* Ge(OH)₃-OGe(OH)₃ cluster model of GeO₂ at the second transition state of germanium–oxygen bond scission by OH⁻ in aqueous medium, 3 further explicit waters, etchant at 1 mol/L, associative path; at this point: Ge-O breaks: B3LYP-D4/C-PCM Ge–O_LG distance (LG: leaving group) 2.489 Å, magnitude of the imaginary wavenumber 96 cm-1
* pseudomorphic Al₀.₂₅Ga₀.₇₅N layer on a GaN(0001) substrate, Ga atom (bonded to 1 H at 1.84 Å and 4 N at 1.98 to 2.04 Å; bonded to the added H; 4.2 Å into the Al0.25Ga0.75N from the interface at the Ga face (0001) of GaN) (the higher in binding energy of 2 such) at interstitial H (charge -1; 4.8 Å into the Al0.25Ga0.75N from the interface at the Ga face (0001) of GaN) in a stack: PBEsol ΔSCF on HSE06 geometries (remark: atoms' shifts narrowly missed their lab check; one small model of the interface; the alloy is an ordered stand-in) ΔBE (Ga 2p, same atom, with defect minus without) -0.67 eV, Ga 2p initial-state shift referenced to the same atom without the defect -0.68 eV, ΔE_B^final(Ga 2p), screening term only, vs. the same atom without the defect 0.01 eV
* gaseous AuBr3, name: gold tribromide: ωB97X-D3(BJ) Hirshfeld charge of the gold atom 0.46 e, least positive Hirshfeld charge at a single Br center -0.21 e, most positive bromine Hirshfeld atomic charge -0.04 e
* short-circuited Rh(001)/KNbO₃(001)/Rh(001) capacitor with a tetragonal P4mm film, 17 cation planes thick, ending in NbO2, fcc Rh strained to fit the film, abrupt single-domain model: LDA on r2SCAN+rVV10 geometries (remark: not checked against measurements; sensitive to the k-mesh; carriers spilled into the film in r2SCAN+rVV10, so barriers and fields reflect a pinned band edge, not the interface) out-of-plane electric field E_film (negative if opposed to the polarization P) -1.8 MV/cm
* slab model of the monoclinic HfO₂ (111) surface (P21/c, free-standing, 10 cation layers), bare: r2SCAN+rVV10 (remark: not checked against measurements) cation layer 1 effective coordination number (layers numbered from the surface, mean of top and bottom) 5.6, cation layer 2 effective coordination number (layers numbered from the surface, mean of top and bottom) 6.7, cation layer 3 effective coordination number (layers numbered from the surface, mean of top and bottom) 6.75, cation layer 4 effective coordination number (layers numbered from the surface, mean of top and bottom) 6.8, cation layer 5 effective coordination number (layers numbered from the surface, mean of top and bottom) 6.8
* cubic BAs in F-43m, Sb on B's site: DFT-HSE06 (remark: a further charge may be stable) highest thermodynamically stable charge state 2 e, lower limit of the stable charge states 0.00 e
* dissociative ionization of gaseous Co(CO)₂(NO) by electron impact to give Co(CO)(NO) + CO⁺ + 2 e⁻: PBE0-D3(BJ)//ωB97X-D3(BJ) (remark: not checked against measurements) 0 K thermochemical threshold energy 15.42 eV
* wurtzite Al0.67Sc0.33N with compensating vacancies on 2.08% of the cation sites and compensating vacancies on 2.08% of the N sites, stress-free, one quasi-random Al31Sc16N47 cell: r2SCAN+rVV10 longitudinal acoustic velocity along c (open circuit) 8.45 km/s